Calculated properties

Q: What does AM05 give for PbBa (space group Cmcm, orthorhombic)?
A: The density of states at the Fermi level is 0.353 states/eV per atom and the mean Fermi velocity is 4.470 10⁵ m/s.

Task: estimate the AM05 result for CoRh (space group P-6m2, hexagonal).
Answer: density of states at the Fermi level 1.247 states/eV per atom, mean Fermi velocity 3.356 10⁵ m/s, spin polarisation near the Fermi level 0.33 % and largest spin moment on one atom 1.843 μB